First-principles data

According to transition-state theory on HSE06-D3(BJ)//r2SCAN+rVV10, tris(acetylacetonato)ruthenium adsorbed on a full inhibitor layer of (dimethylamino)trimethylsilane (bound by SiMe3(NMe2) + H* → SiC3H9* + C2H7N; 2.8 per nm²), less one molecule per cell, on OH-terminated amorphous SiO₂ (4.1 OH nm⁻²) (1.45 nm² slab cell, gas phase at 10 Pa) (remark: not checked against measurements; crowded by its periodic images; one patch of a glass that a learned potential made; the slab has a lower form; with estimated vibrations) has a log10 of the equilibrium fractional coverage by the intact molecule, ignoring reactions (250 °C) of -7.1.
At the transition-state theory on rev-vdW-DF2//r2SCAN+rVV10 level, bis(ethylcyclopentadienyl)ruthenium adsorbed on a full inhibitor layer of 3-hexyne (bound by hexyne → C6H9* + ½ H2; 2.7 per nm²), less one molecule per cell, on clean (111) facet of Cu (1.48 nm² slab cell, gas phase at 10 Pa) (remark: not checked against measurements; with estimated vibrations) shows a log10 of the equilibrium fractional coverage by the intact molecule, ignoring reactions (250 °C) of -6.6.
At the transition-state theory on r2SCAN+rVV10 level, WF6 adsorbed on a full inhibitor layer of acetic acid (bound by AcOH → C2H3O2* + ½ H2; 5.6 per nm²), less one molecule per cell, on TiN(100) (clean surface) (1.78 nm² slab cell, gas phase at 10 Pa) (remark: not checked against measurements; with estimated vibrations) shows a log10 of the equilibrium fractional coverage by the intact molecule, ignoring reactions (400 °C) of 0.0.
At the transition-state theory on rev-vdW-DF2//r2SCAN+rVV10 level, tetrakis(dimethylamido)hafnium adsorbed on a full inhibitor layer of CF3COOH (bound by CF3COOH + NH2* → C2O2F3* + NH3; 3.4 per nm²) on NH₂/NH-terminated amorphous Si₃N₄ (4.3 NH₂/nm², 4.3 NH/nm²) (1.16 nm² slab cell, gas phase at 10 Pa) (remark: not checked against measurements; one patch of a glass that a learned potential made; the slab has a lower form; with estimated vibrations) shows a log10 of the equilibrium fractional coverage by the intact molecule, ignoring reactions (250 °C) of -10.1.
At the transition-state theory on optB88-vdW//r2SCAN+rVV10 level, tetrakis(dimethylamido)hafnium adsorbed on a full inhibitor layer of ethanol (bound by EtOH → C2H5O* + ½ H2; 5.7 per nm²) on clean (0001) facet of Ru (1.57 nm² slab cell, gas phase at 10 Pa) (remark: not checked against measurements; with estimated vibrations) shows a log10 of the equilibrium fractional coverage by the intact molecule, ignoring reactions (250 °C) of -8.2.
At the transition-state theory on optB88-vdW//r2SCAN+rVV10 level, tetrakis(dimethylamido)hafnium adsorbed on a full inhibitor layer of N,N-dimethylaniline (bound by PhNMe2 → C8H10N* + ½ H2; 2.0 per nm²) on clean (110) facet of W (1.48 nm² slab cell, gas phase at 10 Pa) (remark: not checked against measurements; with estimated vibrations) shows a log10 of the equilibrium fractional coverage by the intact molecule, ignoring reactions (250 °C) of -6.0.
At the transition-state theory on optB88-vdW//r2SCAN+rVV10 level, (cyclopentadienyl)tris(dimethylamido)hafnium adsorbed on a full inhibitor layer of methanesulfonic acid (bound by MeSO3H + OH* → CH3SO3* + H2O; 4.2 per nm²), less one molecule per cell, on OH-terminated amorphous HfO₂ (6.7 OH nm⁻²) (1.19 nm² slab cell, gas phase at 10 Pa) (remark: not checked against measurements; one patch of a glass that a learned potential made; the reference layer relaxed to a lower form; with estimated vibrations) shows a log10 of the equilibrium fractional coverage by the intact molecule, ignoring reactions (250 °C) of -5.3.
At the transition-state theory on optB88-vdW//r2SCAN+rVV10 level, MoCl5 adsorbed on a full inhibitor layer of 1,2,4-triazole (bound by triazole + OH* → C2H2N3* + H2O; 2.7 per nm²) on OH-terminated amorphous Al₂O₃ (7.2 OH nm⁻²) (1.11 nm² slab cell, gas phase at 10 Pa) (remark: not checked against measurements; one patch of a glass that a learned potential made; the slab has a lower form; with estimated vibrations) shows a log10 of the equilibrium fractional coverage by the intact molecule, ignoring reactions (400 °C) of -0.7.